With PBEsol, we obtain for LiO3Cl (space group P21/m, #11) an average Li-site bond length (9 nearest neighbors) of 2.549 Å.